| crystal | symmetry | theory | refractive index at long wavelengths | electronic permittivity | refractive index at 589 nm | birefringence at long wavelengths | birefringence at 589 nm | onset of direct absorption at 1 per μm [eV] |
|---|---|---|---|---|---|---|---|---|
| LiCr2F6 | Pc | r²SCAN+U shifted to the HSE06 gap | 1.62 | 2.63 | 1.73 | 0.053 | 0.128 | 2.63 |